DFT results

r2SCAN meta-GGA run on orthorhombic Pd6Ag5Bi (Immm, #71) finished: K0 = 131 GPa
r2SCAN+rVV10 run on Rb2NaPuBr6 (P21/c) finished: K0 = 18 GPa
r2SCAN meta-GGA run on trigonal SrZnO2 (P3121, #152) finished: K0 = 102 GPa
r2SCAN meta-GGA run on Fe2Ni8Al (C2/m) finished: K0 = 199 GPa
r2SCAN meta-GGA run on Y8GeSe3S4 (R-3m) finished: K0 = 87 GPa
r2SCAN meta-GGA run on monoclinic CuMgScS3 (P21/m, #11) finished: K0 = 72 GPa
r2SCAN meta-GGA run on monoclinic Ba2Al3Si2 (C2/m, #12) finished: K0 = 47 GPa
r2SCAN meta-GGA run on tetragonal Sr4YIn5 (P4/mmm, #123) finished: K0 = 35 GPa